Crystal, System, Method, HOMO energy [eV], LUMO energy (may be a diffuse state) [eV], Continuum solvation energy [kJ/mol], Dipole moment (about the center of mass) [D]
[Cr(HO2)(OH)(H2O)4]+ (solvent: water), "octahedral, quartet, ligand bound by 1 O, protonated at O; ligand, in any protonation state: peroxide", ωB97M-V/SMD//B3LYP-D4 with no outer waters, -9.075, 0.460, -404.5, 12.56